DFT results

## SiF3 adsorbed on the Ir (211) facet
rev-vdW-DF2 results
smallest bond length between Si of the adsorbate and Ir of the surface: 2.33 Å
maximum F–Si bond distance in the adsorbate: 1.65 Å